DFT results

Task: estimate the DFT (LDA) result for a neutral Sb vacancy (next to 1 B) in In4BSb5 (space group Cm) (30-atom cell, from the pure elements) (remark: doubtful: it includes the strain energy of another functional's geometry).
Answer: formation energy 2.31 eV

Task: estimate the DFT-HSE06 result for an I atom occupying a S lattice site in cubic Ag$_4$O$_4$STe (space group P2$_1$3) (1 in 4).
Answer: theoretical gap between the highest occupied and lowest unoccupied levels 0.857 eV, total magnetization of the cell 1 Bohr magnetons and maximum local spin moment 0.287 Bohr magnetons

Q: What does PET-MAD-S 1.6 (machine-learned potential) give for AgCuGa2Se4 (space group Amm2)?
A: The elastic Debye temperature θ$_D$ is 230.2 K.

Task: estimate the DFT-PBEsol result for a (001) film of Lu2ZrO5 (about 11 Å thick (on the ordered crystal's own axes), with Sc for the outermost Lu).
Answer: average nearest-neighbour interatomic distance 2.032 Å, out-of-plane distance between the outermost atoms 8.711 Å and nearest-neighbour separation between a substitutional atom and the host film 1.885 Å

Task: estimate the HSE06+D3 result for a sheet of AsSeCl (space group P21/m) (1 layer).
Answer: valence band maximum below the vacuum level 6.50 eV

Q: What does r²SCAN+SOC give for InBiS2 (space group C2/m) (remark: doubtful: it includes the strain energy of another functional's geometry)?
A: The E$_f$ is -0.54 eV per atom.

Task: estimate the BLYP result for the orthorhombic Ag$_3$Pd(100) surface (space group Pmmn) (4.7 Å film).
Answer: surface formation energy 0.64 J m⁻²

Q: What does DFT (LDA) give for the (11-20) surface of Cr2AlC (space group R-3m) (4.2 Å film)?
A: The density of states within about 0.2 eV of the Fermi energy is 0.951 states/eV per atom, the spin polarisation near the Fermi level is 15.97 % and the maximum local spin moment is 2.715 Bohr magnetons.

Task: estimate the DFT-HSE06 result for the (010) surface of Ru2CoNiGe4 (space group Cm) (7.5 Å film).
Answer: vacuum work function 4.71 eV

Q: What does DFT (LDA) give for tetragonal Pb$_4$S$_5$Sn (space group I4/m) (remark: doubtful: it includes the strain energy of another functional's geometry)?
A: The E$_f$ is -0.60 eV per atom.

Task: estimate the DFT-r2SCAN result for a Mn atom occupying a Ru lattice site in half-Heusler RuSbV (space group F$\bar{4}$3m) (1 in 8) (remark: doubtful).
Answer: theoretical gap between the highest occupied and lowest unoccupied levels 0.000 eV

Task: estimate the PET-OMAD-S (machine-learned potential) result for an Ag atom occupying a Ru lattice site in cubic ruthenium(IV) oxide (RuO$_2$) (space group Pa$\bar{3}$) (1 in 8).
Answer: substitution energy E$_{sub}$ 2.83 eV

Task: estimate the DFT-PBEsol result for a neutral In-site vacancy (site 1 of 3) in tetragonal In$_6$Rh (space group P4/mmm) (28-atom cell).
Answer: density of states within about 0.4 eV of the Fermi energy 0.463 states/eV per atom

Task: estimate the DFT-PBEsol result for Sn substituting for Ga (site 1 of 2) in BaGa2O4 (space group Cc) (1 in 8).
Answer: substitution energy E$_{sub}$ 1.87 eV

Task: estimate the DFT-r2SCAN result for a two-dimensional crystal of MoNbS$_6$Ti (remark: doubtful: the cell and its end members may not have kept one structure).
Answer: enthalpy of mixing from the two-dimensional end members Ti$_2$MoS$_6$ and Nb$_2$MoS$_6$ of the same structure type 14.59 meV atom⁻¹

Q: What does DFT-PBEsol give for orthorhombic Al$_3$CoIrNi (space group Amm2) (remark: without LO-TO splitting)?
A: The ω$_{max}$(Γ) is 388 1/cm.

Q: What does DFT-PBEsol give for monoclinic CdMgS$_3$Zn (space group Pm)?
A: The hole effective mass (harmonic mean over directions) is 0.510 m_e and the energy of mixing ΔE$_{mix}$ (reference states: CdZn$_2$S$_3$ and CdMg$_2$S$_3$, both in space group R3m) is 4.580 meV atom⁻¹.

Task: estimate the SevenNet-0 (machine-learned potential) result for a F atom occupying an O lattice site in orthorhombic OSiTi$_3$ (space group Cmcm) (1 in 6).
Answer: substitution energy E$_{sub}$ 1.40 eV

Q: What does r²SCAN-L give for the neutral Ca self-interstitial in tetragonal Au$_5$Ca$_8$Pd (space group I$\bar{4}$) (28-atom cell)?
A: The density of states within about 0.4 eV of the Fermi energy is 0.573 states/eV per atom.

Task: estimate the DFT-PBEsol result for Al substituting for In (4-fold site) in In5S8 (space group I-4m2) (1 in 10).
Answer: substitution energy E$_{sub}$ -0.96 eV

Task: estimate the BEEF-vdW result for a neutral Ge-site vacancy in tetragonal Ge$_2$Ru$_2$Sc (space group I4/mmm) (25-atom cell, from the pure elements) (remark: doubtful: it includes the strain energy of another functional's geometry).
Answer: formation energy 1.07 eV

Q: What does DFT-r2SCAN give for In substituting for Zn in Ag9Zn2Ga (space group P4/mmm) (1 in 4)?
A: The doped-site bond distance d$_{avg}$, averaged over the 12 nearest neighbours is 2.921 Å and the per-atom volume change ΔV/V$_0$ is 1.960 %.

Q: What does DFT-r2SCAN give for CdAl4SbAs2PSe (space group Pm)?
A: The hole effective mass (harmonic mean over directions) is 0.329 m_e and the energy of mixing ΔE$_{mix}$ (reference states: CdAl$_4$SbAs$_3$Se and CdAl$_4$SbP$_3$Se, both in space group Pm) is -0.469 meV atom⁻¹.

Q: What does LDA (VWN) give for cubic HfMn$_4$V (space group F$\bar{4}$3m)?
A: The density of states within about 0.4 eV of the Fermi energy is 1.556 states/eV per atom, the spin polarisation near the Fermi level is 12.56 % and the maximum local spin moment is 0.715 Bohr magnetons.